Simulation summary

| compound | symmetry | case | functional | remark | result |
|---|---|---|---|---|---|
| Ag1 Cu1 Pt1 | P3m1, #156 | - | revPBE | - | average DOS within approximately ±0.2 eV of the Fermi level 0.360 states/eV per atom; average Fermi velocity 8.505 10⁵ m/s |
| cubic double perovskite Sr₂MnMoO₆ | - | - | r2SCAN meta-GGA | - | average DOS within approximately ±0.2 eV of the Fermi level 0.325 states/eV per atom; spin polarisation near the Fermi level 9.04 % |
| CdTe | I-4m2 | on the lattice of HgTe | DFT (PBEsol) | doubtful | average DOS within approximately ±0.2 eV of the Fermi level 0.355 states/eV per atom |
| Co5 Fe2 | I4/mmm, #139 | (001) biaxial strain, ε∥ = -1.5%, ε⊥ = 0 | r2SCAN meta-GGA | - | average DOS within approximately ±0.2 eV of the Fermi level 0.746 states/eV per atom; spin polarisation near the Fermi level -64.61 %; maximum site-projected spin moment 2.816 μB |
| PdFe5 | P-6m2 | on the lattice of PdNi5 | LDA (VWN) | - | average DOS within approximately ±0.2 eV of the Fermi level 1.765 states/eV per atom; spin polarisation near the Fermi level -24.81 %; maximum site-projected spin moment 2.534 μB |
| Ag1 Sn3 | P6̄m2, #187 | - | r2SCAN meta-GGA | - | average DOS within approximately ±0.2 eV of the Fermi level 0.448 states/eV per atom; average Fermi velocity 10.19 10⁵ m/s |
| La2 Li1 Ni1 Sb4 | P4̄m2, #115 | (100) plane strained biaxially by +1% | revPBE | - | average DOS within approximately ±0.2 eV of the Fermi level 0.433 states/eV per atom |
| Re2 S3 Se1 | P3m1, #156 | - | DFT-LDA | - | average DOS within approximately ±0.2 eV of the Fermi level 0.823 states/eV per atom; maximum site-projected spin moment 0.000 μB |
| Pb2TiNbO6 | P4/mmm | on the lattice of Pb2TiVO6 | WC | - | average DOS within approximately ±0.2 eV of the Fermi level 0.209 states/eV per atom |
| Al1 As1 B2 P2 | P3m1, #156 | (101̄0) plane strained biaxially by +1% | DFT (PBEsol) | - | average DOS within approximately ±0.2 eV of the Fermi level 0.234 states/eV per atom; strain energy per atom 2.723 meV/atom; average in-plane stress (σxx + σyy)/2 (tensile > 0) 2.856 GPa |
| Bi₂O₂Te (bismuth oxytelluride) | I4/mmm, #139 | - | DFT (PBE) | - | average DOS within approximately ±0.2 eV of the Fermi level 0.048 states/eV per atom |
| eta-AuSn4 | Ccce | +1.6% biaxial strain in the (010) plane | WC | - | average DOS within approximately ±0.2 eV of the Fermi level 0.452 states/eV per atom |
| B2 CoAl | Pm-3m | - | r2SCAN+rVV10 | - | average DOS within approximately ±0.2 eV of the Fermi level 0.355 states/eV per atom; average Fermi velocity 3.300 10⁵ m/s |
| B2 HfRu | Pm-3m | - | DFT (PBE) | - | average DOS within approximately ±0.2 eV of the Fermi level 0.227 states/eV per atom; average Fermi velocity 7.357 10⁵ m/s; Hill shear modulus 96.18 GPa; E_Hill 249.0 GPa; elastic modulus C11 376.0 GPa; elastic modulus C12 114.5 GPa |
| CsCl-type cobalt monosilicide | Pm3̄m, #221 | - | DFT (PBE) | - | average DOS within approximately ±0.2 eV of the Fermi level 0.694 states/eV per atom; spin polarisation near the Fermi level -57.24 %; maximum site-projected spin moment 0.685 μB |
| C2 Nb1 Si1 | P6₃mc, #186 | - | DFT (PBE) | - | average DOS within approximately ±0.2 eV of the Fermi level 0.418 states/eV per atom |
| C2 Ta1 W1 | P4/mmm, #123 | (001) plane strained biaxially by +1.2% | r2SCAN meta-GGA | - | average DOS within approximately ±0.2 eV of the Fermi level 0.391 states/eV per atom; average Fermi velocity 8.589 10⁵ m/s; average in-plane stress (σxx + σyy)/2 (tensile > 0) 10.02 GPa |
| BaSi | Cmcm | +1.5% biaxial strain in the (001) plane | DFT (PBE) | - | average DOS within approximately ±0.2 eV of the Fermi level 0.346 states/eV per atom; strain energy per atom 3.352 meV/atom; average in-plane stress (σxx + σyy)/2 (tensile > 0) 1.114 GPa |
| Fe1 Mn1 Ni3 Pt3 | P4̄m2, #115 | - | vdW-DF2 | - | average DOS within approximately ±0.2 eV of the Fermi level 0.709 states/eV per atom; spin polarisation near the Fermi level -45.54 %; maximum site-projected spin moment 3.671 μB |
| Co2 Ge1 Ni2 Si3 | Pm, #6 | (001) plane strained biaxially by +1.6% | DFT (PBEsol) | - | average DOS within approximately ±0.2 eV of the Fermi level 0.390 states/eV per atom |
| Ca1 O4 Sr1 V1 | I4mm, #107 | -2.4% strain along the [001] axis, no transverse cell relaxation | DFT (PBEsol) | - | average DOS within approximately ±0.2 eV of the Fermi level 0.341 states/eV per atom; spin polarisation near the Fermi level 80.05 %; maximum site-projected spin moment 0.504 μB; uniaxial stress (tension positive) -6.486 GPa |
| C1 Si3 | P4̄m2, #115 | shear strain of +0.75% between the [100] and [001] directions | r2SCAN meta-GGA | - | average DOS within approximately ±0.2 eV of the Fermi level 0.101 states/eV per atom |
| ZrHf3C3Sn | P3m1 | at 6 GPa | DFT (PBEsol) | - | average DOS within approximately ±0.2 eV of the Fermi level 0.477 states/eV per atom |
| CdSnHg2Se4 | Pmmm | -4.5% biaxial strain in the (001) plane | DFT (PBEsol) | doubtful: the k-mesh, or the interpolation on it, may be too coarse | average DOS within approximately ±0.2 eV of the Fermi level 0.223 states/eV per atom |